DFT results

r2SCAN+rVV10 and r2SCAN predicts that orthorhombic Ba2LaAlS5 (No. 36) has a stiffness coefficient c44 of 18.6 GPa, a stiffness coefficient c55 of 36.3 GPa and a stiffness coefficient c66 of 27.5 GPa. r2SCAN+U and HSE06 gives trigonal SrCrIrO6 (No. 149) a stiffness coefficient c11 of 217 GPa, a stiffness coefficient c12 of 112 GPa, a stiffness coefficient c13 of 62.6 GPa, a stiffness coefficient c33 of 110 GPa, a stiffness coefficient c44 of 40.0 GPa and a stiffness coefficient c15 of -18.5 GPa. r2SCAN predicts that chalcopyrite copper indium sulfide (No. 122) has a stiffness coefficient c11 of 94.3 GPa, a stiffness coefficient c12 of 62.6 GPa, a stiffness coefficient c13 of 63.7 GPa, a stiffness coefficient c33 of 96.2 GPa, a stiffness coefficient c44 of 39.7 GPa and a stiffness coefficient c66 of 37.6 GPa. r2SCAN gives α-germanium nitride a stiffness coefficient c11 of 322 GPa, a stiffness coefficient c12 of 124 GPa, a stiffness coefficient c13 of 109 GPa, a stiffness coefficient c33 of 347 GPa, a stiffness coefficient c44 of 92.8 GPa and a stiffness coefficient c15 of -11.9 GPa. r2SCAN gives orthorhombic FeSeS (No. 31) a stiffness coefficient c44 of 129 GPa, a stiffness coefficient c55 of 127 GPa and a stiffness coefficient c66 of 90.3 GPa. r2SCAN gives tetragonal Be2GeSiP4 (No. 82) a stiffness coefficient c11 of 168 GPa, a stiffness coefficient c12 of 57.6 GPa, a stiffness coefficient c13 of 58.7 GPa, a stiffness coefficient c33 of 172 GPa, a stiffness coefficient c44 of 88.6 GPa and a stiffness coefficient c66 of 88.0 GPa. r2SCAN predicts that AgIn2SbO6 (R3) has a stiffness coefficient c11 of 250 GPa, a stiffness coefficient c12 of 142 GPa, a stiffness coefficient c13 of 92.9 GPa, a stiffness coefficient c33 of 179 GPa, a stiffness coefficient c44 of 35.9 GPa and a stiffness coefficient c14 of 3.0 GPa. r2SCAN predicts that monoclinic Sr2(SO3)(SO4) (No. 8) has a stiffness coefficient c46 of 12.7 GPa.